| Compound | Symmetry | System | Method | ΔEf [eV/atom] | lab value |
|---|---|---|---|---|---|
| Cu3Si2B2 | R-3 | NM calculation | r2SCAN | 0.17 | - |
| Fe3Si5 | I4/mcm | NM calculation | r2SCAN | 0.17 | - |
| ordered In2.5Al0.5O2 | P-3m1 | - | r2SCAN | -1.57 | - |
| CuGa2Si2 | P63/mmc | - | r2SCAN | 0.16 | - |
| Li7Ag3Ga2Sn4 | P-43m | - | r²SCAN+rVV10 | -0.30 | - |
| Ti2WB2C2 | P-6m2 | - | r2SCAN | -0.71 | - |
| Ti2TcO6 | P42/mnm | - | r²SCAN+U | -2.78 | - |
| ScSbS3 | R-3 | - | r²SCAN+rVV10 | -1.17 | - |
| ScCo2In | Fm-3m | - | r2SCAN | -0.22 | - |
| Sc2GaN3 | P2/m | - | r2SCAN | -1.48 | - |
| Ti13Mn5Cu6O4 | C2/m | - | r2SCAN | -0.93 | - |
| alpha-NaFeO2-type SrHfN2 | R-3m | - | r2SCAN | -1.60 | - |
| KTaS4 | P1 | - | HSEsol | -0.96 | - |
| Sr2Fe3PoO6 | Fmm2 | - | r2SCAN | -2.01 | - |
| KMgAlIrO6 | P312 | - | r²SCAN+rVV10 | -1.99 | - |
| GaSn3S7 | P-1 | NM calculation | r²SCAN+rVV10 | -0.52 | - |
| LiScMg2Cr4Si4 | P4mm | - | r2SCAN | -0.22 | - |
| Pd2S | P-43m | - | r²SCAN+rVV10 | -0.28 | - |
| Na2V6O15 | P21/m | - | r²SCAN+U | -2.38 | - |
| Sc2Si2N4Se | R-3 | - | r²SCAN+rVV10 | -1.60 | - |
| La3O5 | P63/mcm | - | r2SCAN | -3.33 | - |
| ferric titanate (Fe2TiO5) | C2/m | - | r²SCAN+U | -2.24 | Fe2TiO5 (pseudobrookite, Cmcm): formation enthalpy = -1753.5 kJ/mol (298 K) |
| Pd3Se | Cmcm | - | r2SCAN | -0.19 | - |
| BiVSiO6 | P21/c | - | r²SCAN+rVV10 | -2.35 | - |